Formula, Space group, Theory, Theoretical bandgap energy [eV]
CuIn₂AsTe₂, I-4m2, hybrid DFT (HSE06), 0.6
CsRe₃O₆F₁₀, P-1, hybrid DFT (HSE06), 5.0